Calculated properties

With DFT-r2SCAN, we obtain for a Zn atom (bonded to 5 O; 3.09 Å from the defect) at interstitial H (charge -1; as a hydroxyl; nearest metals Zn at 2.7 Å, In at 2.8 Å, Ga at 2.8 Å, In at 3.0 Å and Zn at 3.1 Å) in InGaZnO<sub>4</sub> (amorphous, low density, 5.24 g/cm³) (remark: not checked against measurements; a learned potential made the glass; metals trap two of the electrons, and in HSE06 such forms are almost never as stable as charge +1; includes a lasting rearrangement of the glass; without the cell's charged background, about 0.2 eV higher per unit of positive charge; with the core hole its sign may differ) an initial-state ΔBE(Zn 1s) vs. the Zn mean in the defect-free film of 0.01 eV and a ΔE<sub>B</sub>(Zn 1s, initial state) with respect to the same site in the defect-free cell of -0.04 eV.

With r²SCAN+rVV10, we obtain for m-phase ZrO<sub>2</sub> (P21/c) containing scandium at 3.12% and niobium at 3.12% of all cations (stress-free, one quasi-random Zr30ScNbO64 cell) a calculated density of 5.800 g/cc and an effective infrared-active mode frequency of 348 cm-1.

Calculations on wurtzite-structure AlN with 16.7% of its cation sites occupied by Yb (stress-free, one quasi-random Al40Yb8N48 cell) with DFT-PBEsol (remark: the same calculation in HSE06 missed its lab check; 4f levels left out) yield a calculated bandgap energy (counting any defect levels) of 3.45 eV.

Calculations on a surface Rh atom (bonded to 9 Rh, and to O of the adsorbate; 0.1 Å above the adsorbate-free surface's top heavy atom; one of 6 alike) beside reacted O3 (split into O (on Rh) and O2 (on Rh)) on adsorbate-free Rh(111) (coverage 1.01 per nm²) with RPBE ΔSCF on r²SCAN+rVV10 geometries (remark: other products may be lower) yield a Rh 3d5/2 binding energy (referenced to the Fermi level, calibrated to one measured line) of 307.05 eV and a rhodium 3d5/2 core-electron binding energy shift (ΔCEBE) from the same level in the substrate of -0.17 eV.

Calculations on an O interstitial complexed with an O interstitial (O<sub>i</sub>–O<sub>i</sub>) in alpha-quartz silica (charge 0, spin 1, about C1 symmetry, nucleus: O with 1 O at 1.20 Å, part of the defect and with the most spin) with PBEsol on HSE06 geometries yield a Fermi contact hyperfine coupling a<sub>iso</sub> of ¹⁷O of -11.5 MHz, a ¹⁷O dipolar hyperfine coupling T (A∥ = a<sub>iso</sub> + 2T) of 44.1 MHz, an electric quadrupole interaction constant eQV_zz/h of O-17 of -8.46 MHz and a net unpaired spin inside the atomic Voronoi polyhedron of 0.969 electrons.

Calculations on Lu- and Ta-codoped o-Hf<sub>0.5</sub>Zr<sub>0.5</sub>O<sub>2</sub> (Pca2₁), Lu at 3.12% and Ta at 3.12% of the cation sublattice (stress-free, one quasi-random Hf15Zr15LuTaO64 cell) with DFT (LDA) yield an average clamped static dielectric constant of 22.8, a static dielectric tensor component ε<sub>11</sub> at fixed strain, with 1 along the long axis a of 20.3, a b-axis static k value at fixed strain of 25.2 and a static dielectric constant along the polar c axis at fixed strain of 23.1.

With HSE06 on r²SCAN+rVV10 geometries, we obtain for a vacuum-separated HfO<sub>2</sub> (112) slab containing 3 cation planes and constructed from the tetragonal structure (space group P42/nmc) (indexed on a 3.6 × 3.6 × 5.2 Å cell, bare, held to its symmetry) (remark: this method missed its lab check; keeps its phase only while its symmetry is held; the k-mesh can miss a band edge) a mean bulk-based ionization potential (IP) of the top and bottom surfaces of 7.31 eV.

With r²SCAN molecular dynamics, we obtain for one impact of a neutral 4 eV Xe atom on clean (111) surface of platinum (incident at 45° from the normal, on a line that passes 1.09 Å from Pt at the top and 1.00 Å from Pt at the top, slab at 0 K, depths below the host's highest atom, negative above it) (remark: one trajectory, not a mean) a PE gain (t = 1.3 fs) of -0.06 eV, a PE gain (t = 27.2 fs) of -0.10 eV, a PE gain (t = 53.7 fs) of -0.12 eV, a PE gain (t = 80.2 fs) of -0.02 eV, a PE gain (t = 107.4 fs) of 0.34 eV and a PE gain (t = 136.6 fs) of 1.37 eV.

With ωB97M-V//ωB97X-D3(BJ), we obtain for gaseous GeF3(py) (name: trifluoro(pyridine)germanium) (remark: not checked against measurements) an adiabatic ionization energy (AIE) of 6.10 eV.

Calculations on the gas-phase dissociative electron attachment e⁻ + Si(OH)(OtBu)3 → Si(OtBu)3⁻ + OH with PBE0-D3(BJ)//ωB97X-D3(BJ) (remark: not checked against measurements) yield a thermochemical threshold at 0 K of 4.50 eV.

Calculations on a Sn atom (in C4H12N2Sn; bonded to 2 N, and to 4 Mo of the surface) of reacted Sn(NMe2)4 (split into C4H12N2Sn (on Mo) and 2 × C2H6N (on Mo)) on adsorbate-free Mo(110) (coverage 0.89 per nm²) with PBEsol ΔSCF on r²SCAN+rVV10 geometries (remark: not checked against measurements; other products may be lower) yield a core-level Sn 3d5/2 binding-energy shift (relative to Sn bonded to 4 N in gaseous Sn(NMe2)4, after adding the adsorbate-free surface's work function) of -1.47 eV.

Calculations on gaseous Ru(EtCp)(CO)⁻ (anion of: carbonyl(ethylcyclopentadienyl)ruthenium) with ωB97M-V//ωB97X-D3(BJ) yield a ground-state multiplicity of 3.